Computed values

DFT-r2SCAN run on orthorhombic perovskite SrRhO3 finished: theoretical VBM–CBM gap = 0.00 eV
DFT-r2SCAN run on SrCaTi2O6 in Pmc21, #26 finished: magnetic moment = 0.00 Bohr magnetons per atom
r2SCAN+rVV10 run on HgCd3Te8 in R-3, #148, (3-2-12) slab finished: surface energy γ = 0.39 J/m2
DFT-r2SCAN run on Ba9As2Se6 in C2/m, #12 finished: mass per unit volume = 4.77 g cm⁻³, cohesive energy (E_coh) = 4.36 eV atom⁻¹